r2SCANh predicts that Cu6Cd6Al5GeS18 (P1, #1) has a theoretical band gap in the presence of spin-orbit coupling of 1.52 eV and an energy relative to competing phases of 49 meV/atom.

r2SCAN gives Mg2Cr8Ir4Pd9Ag (Pm, #6) a shear elastic modulus of 57 GPa and a tensile modulus of 153 GPa.